Simulation summary

We ran r²SCAN on MoFe2 Laves phase (P63/mmc) and found that its magnetic moment is 1.79 μB/atom.
When Hf3VMn8 (P3m1) is calculated with r²SCAN, the magnetic moment is 0.00 μB/atom.
We ran optB86b-vdW on SeI3 (C2/m, No. 12) and found that its magnetic moment is 0.00 μB/atom.
We ran r²SCAN on CoFe4V (P4/mmm, No. 123) and found that its magnetic moment is 1.74 μB/atom.
When chalcopyrite CuInSe2 (I-42d) is calculated with r²SCAN, the magnetic moment is 0.00 μB/atom.
We ran GGA-PBEsol on VTiH4 (R-3m, No. 166) and found that its magnetic moment is 0.00 μB/atom.
When AgLiO (I4/mmm, No. 139) is calculated with r²SCAN, the magnetic moment is 0.00 μB/atom.
When Ni2Zr2Hf3 (C2/m, No. 12) is calculated with r²SCAN, the magnetic moment is 0.00 μB/atom.
We ran r2SCAN+rVV10 on rock-salt HoSe (Fm-3m) (remark: 4f moments left out) and found that its magnetic moment is 0.00 μB/atom.
We ran r²SCAN on NaCo4B4 (P42/n) and found that its magnetic moment is 0.00 μB/atom.
When WTiP2 (Imm2, No. 44) is calculated with r²SCAN, the magnetic moment is 0.00 μB/atom.
We ran r²SCAN on ZrHf3N (Pm, No. 6) and found that its magnetic moment is 0.00 μB/atom.
When Al2InP3 (Imm2, No. 44) is calculated with r²SCAN, the magnetic moment is 0.00 μB/atom.
When Mg3N2 (P-3m1, No. 164) is calculated with r²SCAN, the magnetic moment is 0.00 μB/atom.
When TiAg3Te4 (P-43m, No. 215) is calculated with r2SCAN+rVV10, the magnetic moment is 0.00 μB/atom.
We ran r²SCAN on Cu2Mg2La (C2/m, No. 12) and found that its magnetic moment is 0.00 μB/atom.
When Cu4HfSi2 (P42/mnm, No. 136) is calculated with r²SCAN, the magnetic moment is 0.00 μB/atom.
We ran r²SCAN on TiCrMn (Amm2) and found that its magnetic moment is 0.00 μB/atom.
When BiCl3 (R3m, No. 160) is calculated with r2SCAN+rVV10, the magnetic moment is 0.00 μB/atom.
We ran r²SCAN on PtCs2As2 (Cmcm, No. 63) and found that its magnetic moment is 0.00 μB/atom.
When Al2Na2TeS3 (Fmm2, No. 42) is calculated with r²SCAN, the magnetic moment is 0.00 μB/atom.
We ran r²SCAN on Mg5GdSb4 (P-3m1, No. 164) and found that its magnetic moment is 0.74 μB/atom.
We ran r²SCAN on Ni5Fe (C2/m, No. 12) and found that its magnetic moment is 1.08 μB/atom.
When Ga2Ta5C3 (R-3m, No. 166) is calculated with r²SCAN, the magnetic moment is 0.00 μB/atom.
We ran r²SCAN on Al10MgO16 (R3m, No. 160) and found that its magnetic moment is 0.00 μB/atom.
When Zr4C3N (R-3m, No. 166) is calculated with r²SCAN, the magnetic moment is 0.00 μB/atom.
When TiNiKS3 (P21/m, No. 11) is calculated with r²SCAN, the magnetic moment is 0.00 μB/atom.
When AlCuGeTe4 (I-4, No. 82) is calculated with r²SCAN, the magnetic moment is 0.00 μB/atom.
When CaBO2(OH) (P21/c) is calculated with r²SCAN, the magnetic moment is 0.00 μB/atom.
When AlGa4Co (I4/mcm, No. 140) is calculated with GGA-PBEsol, the magnetic moment is 0.00 μB/atom.
When CoCaGe2O6 (C2/c, No. 15) is calculated with r2SCAN+U, the magnetic moment is 0.00 μB/atom.
We ran r²SCAN on Co2GeP (P21/c, No. 14) and found that its magnetic moment is 0.00 μB/atom.